Simulation summary

Q: What does r²SCAN+rVV10 give for CaSc2I6 (P-1, #2)?
A: The electron mass within layers is 8.8 m_e, the electron density of states mass is 8.3 m_e, the effective density of conduction states at 300 K is 6e+20 per cm³, the distance to the next conduction band of its spin is 0.00 eV, the hole mass is 7.5 m_e and the hole mass within layers is 5.0 m_e.

Q: What does r²SCAN+rVV10 give for MgSb2F12 (C2, #5)?
A: The electron mass within layers is 0.78 m_e, the electron density of states mass is 0.76 m_e, the effective density of conduction states at 300 K is 1.7e+19 per cm³, the distance to the next conduction band is 0.89 eV, the hole mass is 13 m_e and the hole mass within layers is 9.1 m_e.

Q: What does r²SCAN+rVV10 give for ScSI (Pmmn, #59)?
A: The electron mass within layers is 1.5 m_e, the electron density of states mass is 5.6 m_e, the effective density of conduction states at 300 K is 3.3e+20 per cm³, the distance to the next conduction band is 0.00 eV, the hole mass is 0.49 m_e and the hole mass within layers is 0.37 m_e.

Task: estimate the r²SCAN+rVV10 result for C7H14AgF3O3S4Si (P2_1, #4).
Answer: electron mass within layers 4.9 m_e, electron density of states mass 6.0 m_e, effective density of conduction states at 300 K 3.7e+20 per cm³, distance to the next conduction band 0.02 eV, hole mass 3.7 m_e and hole mass within layers 2.4 m_e

Task: estimate the r²SCAN+rVV10 result for In2GaF5 (C2/c).
Answer: electron mass within layers 0.52 m_e, electron density of states mass 0.88 m_e, effective density of conduction states at 300 K 2.1e+19 per cm³, distance to the next conduction band 0.40 eV, hole mass 1.5 m_e and hole mass within layers 1.1 m_e

Task: estimate the r²SCAN+rVV10 result for KPuBr4 (C2/m, #12).
Answer: electron mass within layers 5.0 m_e, electron density of states mass 8.1 m_e, effective density of conduction states at 300 K 5.7e+20 per cm³, distance to the next conduction band of its spin 0.23 eV, distance to the conduction bottom of the other spin 1.66 eV and hole mass within layers 50 m_e

Task: estimate the r²SCAN+rVV10 result for InSbTe3 (Pnma, #62).
Answer: electron mass within layers 0.34 m_e, electron density of states mass 0.34 m_e, effective density of conduction states at 300 K 5.1e+18 per cm³, distance to the next conduction band 0.47 eV, hole mass 0.51 m_e and hole mass within layers 0.40 m_e

Q: What does r²SCAN+rVV10 give for orthorhombic SiAs2 (Pbam, #55)?
A: The electron mass within layers is 0.24 m_e, the electron density of states mass is 0.77 m_e, the effective density of conduction states at 300 K is 1.7e+19 per cm³, the distance to the next conduction band is 0.00 eV, the hole mass is 0.49 m_e and the hole mass within layers is 0.38 m_e.

Task: estimate the r²SCAN+rVV10 result for C5H5AgClN3O3 (P2_12_12, #18).
Answer: electron mass within layers 3.8 m_e, electron density of states mass 9.0 m_e, effective density of conduction states at 300 K 6.8e+20 per cm³, distance to the next conduction band 0.00 eV, hole mass 22 m_e and hole mass within layers 29 m_e

Task: estimate the r²SCAN+rVV10 result for CuPO3 (Pbcm, #57).
Answer: electron mass within layers 0.77 m_e, electron density of states mass 0.81 m_e, effective density of conduction states at 300 K 1.8e+19 per cm³, distance to the next conduction band 0.86 eV, hole mass 3.6 m_e and hole mass within layers 2.6 m_e

Task: estimate the r²SCAN+rVV10 result for TbDyS2Cl2 (Pmm2).
Answer: electron mass within layers 0.77 m_e, electron density of states mass 0.92 m_e, effective density of conduction states at 300 K 2.2e+19 per cm³, distance to the next conduction band 0.21 eV, hole mass 0.51 m_e and hole mass within layers 0.34 m_e

Q: What does r²SCAN+U+rVV10 give for BaMnGe2Cl8 (P-1, #2)?
A: The electron mass within layers is 0.66 m_e, the electron density of states mass is 1.1 m_e, the effective density of conduction states at 300 K is 2.9e+19 per cm³, the distance to the next conduction band of its spin is 0.15 eV, the distance to the conduction bottom of the other spin is 0.08 eV and the hole mass is 7.2 m_e.